{"formula": "single Mo adatom on Ni-substituted Cu(100) (Ni in 1/4 of the top layer)", "xc": "r2SCAN+rVV10", "remark": "this method missed its lab check on metal adatoms; functionals disagree on its spin; the added element's arrangement is assumed", "adsorption energy from the free atom (negative if bound) [eV]": -3.014}